| crystal | system | theory | remark | result |
|---|---|---|---|---|
| bilayer of BiTeI (I-Bi-Te from the bottom) on BiTeI (Te-Bi-I from the bottom) midway between AbC AbC and AbC BcA stacking | stacking sequence read from the bottom up, capital letters denote anions | optB86b-vdW | not checked against measurements; sensitive to the choice of valence shells | interlayer sliding energy measured from the AbC AbC registry 19.46 meV per unit cell; vertical distance between the nearest atomic planes of adjacent layers 3.424 angstrom |
| parallel bilayer of CdI2-type ZnBr2 on SnS2 in AbC CaB stacking | stacking notation starts at the bottom, capitals mark anions, common in-plane lattice imposed on the layers | r2SCAN+rVV10 | not checked against measurements | interlayer sliding energy measured from the AbC AbC registry 60.28 meV per unit cell; vertical distance between the nearest atomic planes of adjacent layers 3.817 angstrom; electrostatic potential difference (vacuum above minus vacuum below) 17.8 mV |
| parallel bilayer of MgCl2 on ZrS2 in AbC CaB stacking | stacking notation starts at the bottom, capitals mark anions, common in-plane lattice imposed on the layers | r2SCAN+rVV10 | not checked against measurements | interlayer sliding energy measured from the AbC AbC registry 56.51 meV per unit cell; vertical distance between the nearest atomic planes of adjacent layers 3.657 angstrom; electrostatic potential difference (vacuum above minus vacuum below) 90.3 mV |
| parallel bilayer of MgBr2 with its upper layer shifted 1/6 of the cell's long diagonal from AbC CaB stacking | ABC notation read from the bottom, anion planes capitalized, AbC AbC reached at 1/3 | r2SCAN+rVV10 | not checked against measurements | interlayer sliding energy measured from the AbC AbC registry 32.63 meV per unit cell; vertical distance between the nearest atomic planes of adjacent layers 3.638 angstrom |